DFT results

elementary step BH3* + F* → BH2* + HF* on Mo(110) by harmonic transition-state theory on r2SCAN+rVV10//rev-vdW-DF2 (remark: the same calculation in rev-vdW-DF2 missed its lab check on barriers) => log10 of the forward rate constant in s⁻¹ at 200 °C, per site at unit coverages -4.5, log10 of the forward rate constant in s⁻¹ at 300 °C, per site at unit coverages -1.2, log10 of the forward rate constant in s⁻¹ at 400 °C, per site at unit coverages 1.1, log10 of the reverse rate coefficient in s⁻¹ per surface site at 300 °C, for unit coverages of the reacting species 10.6
the reaction cyclo[C(C(CH2)2)CHCHC(CH3)CHCH]* → cyclo[C(C(CH2)2)CCHC(CH3)CHCH]* + H* on Ru(10-15) by harmonic transition-state theory on optB88-vdW//rev-vdW-DF2 (remark: the same calculation in rev-vdW-DF2 missed its lab check on barriers) => log10 of the forward rate constant in s⁻¹ at 200 °C 5.8, log10 of the forward rate constant in s⁻¹ at 300 °C 7.0, log10 of the forward rate constant in s⁻¹ at 400 °C 7.8, log10 of the reverse rate coefficient in s⁻¹ per surface site at 300 °C, for unit coverages of the reacting species 6.0